compound  space group  system  method  remark  result  experiment
Sr2NiO3Br  P4/nmm  at the lattice parameters of Sr2NiO3Cl  GGA-PBEsol  -  C13 65.20 GPa; C33 95.49 GPa; C44 51.12 GPa; maximum atom-resolved spin moment 0.604 μB; Poisson's ratio from the Hill-averaged bulk and shear moduli 0.274; polycrystalline P-wave velocity 5.229 km/s  -
chlorotrifluorosilane  Cmc2_1  4 GPa  MACE-MPA-0+D3(BJ) (machine-learned potential)  without LO-TO splitting  ω_max(Γ) 937 cm⁻¹  -
TiW2AlC2  P6_3/mmc  ε_biax = +1.5% in the (0001) plane  r²SCAN  -  mean atomic volume 12.3 Å^3/atom  -
anti-CdI2-type dititanium oxide  P-3m1  uniaxial strain ε = -2% along [1-100]  r²SCAN  -  lattice parameter a 2.917 angstrom; lattice parameter c 4.844 angstrom; mass density 5.135 g cm⁻³; average nearest-neighbor distance ⟨dNN⟩ 2.125 angstrom; shortest O–X distance (X in the first shell) 2.125 angstrom; first-shell O bond distance (max.) 2.150 angstrom  unstrained Ti2O (hexagonal, P-3m1): a = 2.959, c = 4.845 Å, density = 5 g/cm³ (X-ray density)
In2CdTe2  P2_1/m  -  PET-OMAD-S (machine-learned potential)  -  bulk modulus 28 GPa  -
Sc4SiTe3  Pm-3m  -  GGA-PBEsol  -  E_form -1.04 eV per atom  -
La2Pt3Ag3  Amm2  -  MACE-MPA-0 (machine-learned potential)  -  bulk modulus 73 GPa  -
AuPd5  C2/m  16 GPa  r²SCAN  -  DOS near EF (about ±0.2 eV) 1.538 states/eV per atom  -
TaCu3Al2  P6_3/mmc  -  GGA-PBEsol  -  E_form -0.16 eV per atom  -
Mg4RhCu2Ag  R-3m  -  SevenNet-0 (machine-learned potential)  -  E_form -0.25 eV per atom  -
Lu4Sb2BiAs  R-3m  R-3m-ordered, unlike-pair fraction 20%  PET-OMAD-S (machine-learned potential)  doubtful: it relaxed to a cell whose proportions differ from the given one's by over 8%  mean atomic volume 26.6 Å^3/atom  -
Zr2Mo2CN3  Imm2  -  r²SCAN  -  DOS near EF (about ±0.2 eV) 0.415 states/eV per atom  -
hcp aluminum  -  strained +1.8% in shear between [0001] and [11-20]  MEAM (force field)  -  E_strain 0.452 meV per atom; shear stress τ 0.482 GPa  -
MoB3  R-3m  -  r²SCAN  -  E_form -0.30 eV per atom  -
Cu2AlF5  Immm  -  HSE  -  calculated lowest direct band-gap energy E_dir 2.429 eV  -
HfZrSi4C6  Cm  ε_biax = -1% in the (001) plane  r²SCAN  -  directionally averaged hole effective mass (harmonic mean) 0.877 m₀; E_strain 2.198 meV per atom; mean in-plane normal stress in the tension-positive convention -2.768 GPa  -